Computed values

B2 TiRu (Pm-3m), -1.2% uniaxial strain along [110] by PET-OMat-S (machine-learned potential) → E_strained − E_unstrained 1.701 meV per atom, applied uniaxial stress (σ > 0 for tension) -3.114 GPa
cubic B4SbP3 (P-43m, no. 215), +3% (110) biaxial strain, out-of-plane dimension fixed by GFN1-xTB (tight binding) → hole conductivity effective mass (directional harmonic mean) 0.184 m_e, E_strained − E_unstrained 25.50 meV per atom, mean in-plane stress σ_∥ (positive = tensile) 9.755 GPa